Computed values

Within r²SCAN+rVV10, monoclinic O4 Ta1 Tl1 in P2/c (remark: doubtful: it includes the strain energy of another functional's geometry) is found to have an energy of formation of -2.23 eV/atom.
Within AM05, orthorhombic Ag3 Al1 F8 in C222 (remark: doubtful: it includes the strain energy of another functional's geometry) is found to have an energy of formation of -1.79 eV/atom.
MgHg2Be2Te5 in I-4m2 was studied in AM05 (remark: doubtful: it includes the strain energy of another functional's geometry), where its energy of formation equals -0.31 eV/atom.
cubic Co2 Zn1 Zr1 in Fm3̄m was studied in DFT (LDA), where its energy of formation equals -0.37 eV/atom.
Within DFT-PBEsol, orthorhombic Ag1 Al2 Cu1 Te4 in Ama2 is found to have an energy of formation of -0.23 eV/atom.
Within DFT-PBEsol, monoclinic Fe3 Ni8 Ru1 in C2/m is found to have an energy of formation of -0.01 eV/atom.
tetragonal Br1 Li1 O2 in P4₂/ncm was studied in SevenNet-l3i5+D3(BJ) (machine-learned potential), where its energy of formation equals -0.85 eV/atom.
Within DFT-HSE06, orthorhombic Co3 Mo3 Pt2 in Pmm2 (remark: doubtful: it includes the strain energy of another functional's geometry) is found to have an energy of formation of -0.04 eV/atom.
hexagonal Al6 Fe1 Ge2 in P6̄2m was studied in DFT-PBEsol, where its energy of formation equals -0.14 eV/atom.
monoclinic S1 Te3 Zr2 in Pm was studied in r²SCAN+rVV10, where its energy of formation equals -1.25 eV/atom.
Within PET-MAD-S 1.6 (machine-learned potential), tetragonal As1 La1 Pt2 in I4̄2d is found to have an energy of formation of -0.88 eV/atom.
WMo2TaSe8 in P3m1 was studied in vdW-DF2, where its energy of formation equals -0.56 eV/atom.
Within SevenNet-0 (machine-learned potential), orthorhombic Mo1 Se8 Ti1 W2 in Pmm2 (remark: doubtful: it includes the strain energy of another functional's geometry) is found to have an energy of formation of -0.75 eV/atom.
orthorhombic Cr2 Fe1 in Fmmm was studied in PET-OMat-S (machine-learned potential), where its energy of formation equals 0.06 eV/atom.
Within MACE-MPA-0 (machine-learned potential), monoclinic Nb1 Pt3 S8 in C2/m (remark: doubtful: it includes the strain energy of another functional's geometry) is found to have an energy of formation of -0.44 eV/atom.
Within MS1, Ba2PdCu3Ga4 in P-4m2 (remark: doubtful: it includes the strain energy of another functional's geometry) is found to have an energy of formation of -0.37 eV/atom.
Rh7Ag in Fm-3m was studied in DFT-PBEsol, where its energy of formation equals 0.16 eV/atom.
trigonal Br2 Ge1 Y2 in P3̄m1 was studied in rev-vdW-DF2, where its energy of formation equals -1.67 eV/atom.
Within WC, trigonal Cd3 Pb3 S1 Se5 in P3m1 (remark: doubtful: it includes the strain energy of another functional's geometry) is found to have an energy of formation of -0.42 eV/atom.
monoclinic O5 Ra1 Sr4 in C2/m was studied in DFT-r2SCAN, where its energy of formation equals -2.89 eV/atom.
rhombohedral As1 Cd1 Cs2 K2 P1 in R3̄m (R3̄m chemical order, 0% hetero-pairs) was studied in PET-OMAD-S (machine-learned potential), where its energy of formation equals -0.37 eV/atom.
Within DFT-r2SCAN, tetragonal Ag1 Cu1 Ge1 Te4 Zn1 in I4̄ is found to have an energy of formation of -0.21 eV/atom.
InGa4N2As3 in Imm2 was studied in DFT-PBEsol, where its energy of formation equals -0.15 eV/atom.
Within SCAN, tetragonal Al2 La1 Lu1 O6 in P4/mmm (remark: doubtful: it includes the strain energy of another functional's geometry) is found to have an energy of formation of -3.60 eV/atom.
Within DFT-HSE06, tetragonal O6 Pt1 Sr2 Zr1 in I4/m is found to have an energy of formation of -2.56 eV/atom.
orthorhombic Hf4 Ir1 in Ibam was studied in DFT-r2SCAN (remark: doubtful: it includes the strain energy of another functional's geometry), where its energy of formation equals -0.33 eV/atom.
Within DFT-PBEsol, Ni2GeSe4 in Fd-3m is found to have an energy of formation of -0.25 eV/atom.
Within WC, BaYBi in I4/mmm (remark: doubtful: it includes the strain energy of another functional's geometry) is found to have an energy of formation of -0.79 eV/atom.
triclinic Ag2 Ge1 Mg1 Te4 in P1 was studied in DFT-PBEsol, where its energy of formation equals -0.21 eV/atom.
rhombohedral As1 Au1 Cs3 Rb2 Sb1 in R3m was studied in DFT-HSE06, where its energy of formation equals -0.47 eV/atom.
tetragonal Rh4 Ti3 V1 in I4/mmm was studied in DFT-HSE06 (remark: doubtful: it includes the strain energy of another functional's geometry), where its energy of formation equals -0.86 eV/atom.
trigonal Au3 In3 Ni3 Sn1 in P3m1 was studied in revTPSS (remark: doubtful: it includes the strain energy of another functional's geometry), where its energy of formation equals 0.00 eV/atom.